First-principles data

With DFT (PBEsol), we obtain for rhombohedral ordered GeTe<sub>0.5</sub>Se<sub>0.5</sub> (#160) (-2% biaxial strain in the (0001) plane) an energy relative to the unstrained structure of 6.893 meV/atom and a mean biaxial stress (tension positive) of -2.268 GPa.
Calculations on Pt3IrGe2Si2 (Pm) with DFT (PBEsol) yield a cell volume per atom of 15.3 Å³ per atom.
With MACE-MPA-0 (machine-learned potential), we obtain for trigonal Ga<sub>3</sub>AlN<sub>3</sub>P (#156) a Voigt–Reuss–Hill shear modulus of 64.66 GPa, a Young's modulus (Voigt–Reuss–Hill average) of 163.8 GPa, a second-order elastic constant C<sub>11</sub> of 199.0 GPa, a second-order elastic constant C<sub>12</sub> of 69.46 GPa, a second-order elastic constant C<sub>13</sub> of 68.54 GPa and a second-order elastic constant C<sub>33</sub> of 244.4 GPa.
Calculations on rhombohedral ScVAs<sub>2</sub> (#166) (+1.6% biaxial strain in the (0001) plane) with DFT (r2SCAN) yield a net magnetization of 0.49 μ_B/atom.
With PET-OMat-S (machine-learned potential), we obtain for rhombohedral ordered Sc<sub>0.5</sub>In<sub>0.5</sub>N (#166) (+3.6% biaxial strain in the (0001) plane) a cell volume per atom of 12.9 Å³ per atom.
With PET-OMAD-S (machine-learned potential), we obtain for tetragonal BaPbZr<sub>2</sub>O<sub>6</sub> (#123) (+0.5% biaxial strain in the (001) plane) an energy relative to the unstrained structure of 0.764 meV/atom and a mean biaxial stress (tension positive) of 1.682 GPa.
With DFT (PBEsol), we obtain for LiZn (R-3m) a lattice constant a of 2.699 Å, a c lattice constant of 13.62 Å, a mass per unit volume of 4.194 g/cc and an average nearest-neighbor distance of 2.699 Å.
With DFT (PBEsol), we obtain for rhombohedral Ag<sub>4</sub>InBi (#146) a cell volume per atom of 20.1 Å³ per atom.
With rSCAN, we obtain for monoclinic ordered Sn<sub>0.5</sub>Ge<sub>0.5</sub> (#12) (+4.5% biaxial strain in the (010) plane, other dimensions held) a near-Fermi-level density of states (DOS, window half-width ≈ 0.2 eV) of 0.451 states/eV per atom.
Calculations on vacancy-ordered double perovskite potassium hexachlorotitanate(IV) (#225) (+1.6% uniaxial strain along [110]) with DFT (PBEsol) (remark: doubtful) yield a hole effective mass (harmonic mean over directions) of 1.386 m0.
Calculations on PbGeTi2O6 (I4mm) (-3% biaxial strain in the (001) plane) with MS2 yield a hole effective mass (harmonic mean over directions) of 0.849 m0.
With MACE-MPA-0 (machine-learned potential), we obtain for rhombohedral CSi<sub>7</sub> (#146) a cell volume per atom of 15.8 Å³ per atom.
With PBE+D3(BJ), we obtain for orthorhombic ReMo₂TiS₈ (Pmm2) (-0.5% biaxial strain in the (010) plane) a calculated bandgap energy of 0.00 eV.
With vdW-DF, we obtain for CoCu (P-6m2) (+1.6% biaxial strain in the (10-10) plane) a calculated bandgap energy of 0.00 eV.
Calculations on CuPt-ordered InGaAs2 (R3m) (+1.5% biaxial strain in the (0001) plane) with PET-OMat-S (machine-learned potential) yield an energy relative to the unstrained structure of 4.251 meV/atom and a mean biaxial stress (tension positive) of 1.653 GPa.
Calculations on an isolated sheet of ordered InTe<sub>0.5</sub>Se<sub>0.5</sub> (+2% biaxial strain in its plane) with rSCAN (remark: doubtful) yield an ionization potential (IP) of 5.73 eV.
With WC, we obtain for trigonal lanthanum lutetium oxide (#156) (+2% biaxial strain in the (0001) plane, other dimensions held) an energy relative to the unstrained structure of 12.24 meV/atom and a mean biaxial stress (tension positive) of 6.856 GPa.
Calculations on tetragonal Ga<sub>3</sub>P<sub>2</sub>Sb (#119) with DFT (PBEsol) yield a cell volume per atom of 22.7 Å³ per atom.
With DFT (PBEsol), we obtain for MnFe2 (P-3m1) a net magnetization of 1.67 μ_B/atom.
Calculations on trigonal TiSiC<sub>2</sub> (#156) (on the lattice of ZrSiC2) with DFT (PBE) yield a conduction-band effective mass of 0.77 m0.
With PBE+D3(BJ), we obtain for beta-trisilicon tetranitride a conduction-band effective mass of 0.50 m0. Experiment gives Si3N4 (amorphous) an electron mass of 0.5 m_e (film, approximate value).
Calculations on tetragonal CdSnO<sub>2</sub> (#99) with r2SCAN+rVV10 yield a conduction-band effective mass of 0.34 m0.
With DFT (LDA), we obtain for cubic iron platinum (#221) (remark: not the ground state) a near-Fermi-level density of states (DOS, window half-width ≈ 0.2 eV) of 1.484 states/eV per atom, a mean carrier speed at the Fermi energy of 2.982 10⁵ m/s, a spin polarization near E<sub>F</sub> of -79.70 % and a largest local magnetic moment (spin contribution) of 2.788 Bohr magnetons. In the lab, FePt (CuAuI type, P4/mmm) shows an ordered moment of 2.8 μB (for Fe, 300 K, ordered, moment parallel to c, neutron diffraction).
Calculations on tetragonal GeGa<sub>2</sub>Te<sub>4</sub> (#119) with PW91 yield a near-Fermi-level density of states (DOS, window half-width ≈ 0.2 eV) of 0.534 states/eV per atom.